Calculated properties

Task: estimate the DFT-HSE06 result for AgScSe₂ (space group #156).
Answer: formation energy from the elements -1.29 eV per atom

Task: estimate the vdW-DF-cx result for Pt3Ni2Al (space group Cmmm).
Answer: DOS within ~0.4 eV of EF 1.150 states/eV per atom, spin polarization ratio near the Fermi energy -26.84 % and largest local spin magnetic moment μ_spin 0.547 Bohr magnetons

Q: What does HSE03+SOC give for PbPt₂Si₂ (space group #194)?
A: The DOS within ~0.2 eV of EF is 0.269 states/eV per atom.

Task: estimate the HSE06+D3 result for C2HgN2 (space group I-42d).
Answer: computed direct gap Eg,dir 6.488 eV and direction-averaged hole mass mh (harmonic mean) 2.267 m0

Task: estimate the DFT-r2SCAN result for MgCu2SnTe4 (space group I-42m).
Answer: bulk modulus 48 GPa

Q: What does DFT-r2SCAN give for AgAuBr₆Na₈ (space group #71)?
A: The formation energy from the elements is -1.39 eV per atom.

Task: estimate the PBEsol+DMFT result for O₈TiZr₃ (space group #215) (biaxial ε∥ = -2.4%, (001) plane).
Answer: maximum dynamically screened moment of a d shell in the paramagnetic state 0.012 Bohr magnetons and largest instantaneous d-shell magnetic moment 1.183 Bohr magnetons

Task: estimate the DFT-HSE06 result for Ge₂W (space group #180).
Answer: mean atomic volume 14.9 Å^3/atom

Task: estimate the DFT-r2SCAN result for C₃MoTaTi₂ (space group #2).
Answer: computed Eg 0.00 eV

Task: estimate the DFT-HSE06 result for Al₃GaN₂Sb₂ (space group #6).
Answer: computed Eg 0.00 eV

Task: estimate the r2SCAN+rVV10 result for Pd5PbAs (space group P4/mmm) (-2.4% biaxial strain in the (001) plane).
Answer: power reflection coefficient at 589 nm 64.76 %, 589 nm refractive index 3.085, optical extinction coefficient at a wavelength of 589 nm 4.281, 193 nm refractive index 1.521 and optical extinction coefficient at a wavelength of 193 nm 1.756

Task: estimate the WC result for Ir4AgCu (space group Amm2).
Answer: DOS within ~0.2 eV of EF 1.232 states/eV per atom